We ran r2SCAN on ReOsB4 [Pmma] and found that its magnetization M is 0.00 μB per atom.
We ran r2SCAN+rVV10 on TlPbSCl [P-1] and found that its cell volume per atom is 28.1 Å^3/atom.
When KGe3P [#156] is calculated with r2SCAN, the formation enthalpy is -0.15 eV per atom.
We ran r2SCAN, of the electrons alone, at long wavelengths on KNa2(BF4)3 [#21] and found that its double refraction is 0.020 and its optical index n is 1.276.
We ran r2SCAN on Na2(NO2)(NO3) [#1] and found that its formation enthalpy is -0.95 eV per atom.
We ran r2SCAN+rVV10 on Rb2Ge2O5 [#167] and found that its cell volume per atom is 19.1 Å^3/atom.
We ran G₀W₀@HSE06 on radium strontium hafnium oxide (Ra2SrHf3O9) [#69] (start: HSE06) and found that its lowest direct HSE06+G0W0 bandgap is 6.25 eV and its minimum direct gap minus fundamental gap (G0W0 on HSE06) is 0.00 eV.
When magnesium manganese nitride (MgMn2N2) [#12] is calculated with r2SCAN, the calculated density is 5.14 g/cm3, the signed distance to the hull of all other phases (positive above) is -6 meV/atom, the atomisation energy per atom is 4.25 eV per atom and the DOS at the Fermi level is 0.23 per eV per atom.
We ran r2SCAN+D4, from the optical spectrum on Y2GeTe7 [#35] and found that its plasma frequency of the conduction electrons is 5.16 eV.
When barium aluminum germanide (BaAl6Ge2) [#123] is calculated with r2SCAN, the cell volume per atom is 20.3 Å^3/atom.
When Sr2ThS3 [C2/m] is calculated with r2SCAN, the smallest eigenvalue of the plasma frequency tensor is 3.23 eV, the α_sol (flat surface) is 55 % and the visible light transmission (VLT) at 200 nm film thickness is 4 %.
We ran r2SCAN on KPtC6Sb2 [#156] and found that its calculated density is 5.16 g/cm3, its signed distance to the hull of all other phases (positive above) is 54 meV/atom, its atomisation energy per atom is 5.90 eV per atom and its DOS at the Fermi level is 0.21 per eV per atom.